{"compound": "C11H12N2O2", "space_group": "No. 2", "method": "hybrid DFT (HSE06)", "calculated direct band gap [eV]": 3.97, "calculated band gap including spin-orbit coupling [eV]": 3.97}
{"compound": "C16H12Cd3N2O16", "space_group": "No. 2", "method": "r2SCAN + SOC", "spin-orbit-induced spin splitting in the valence band [meV]": 0.00, "linear-in-k valence-band spin-splitting parameter [eV Å]": 0.00, "CB spin splitting [meV]": 0.00, "linear spin-splitting coefficient of the conduction band [eV Å]": 0.00}
{"compound": "V2W7", "space_group": "No. 164", "method": "DFT (r2SCAN)", "hyperbolic bandwidth [eV]": 0.00, "interband ε2 averaged over 800–2500 nm": 34}
{"compound": "SnNb2O6", "space_group": "No. 15", "method": "DFT (r2SCAN)", "average net Bader charge per Sn atom [e]": 1.52, "average net Bader charge per Nb atom [e]": 2.87, "average net Bader charge per O atom [e]": -1.21}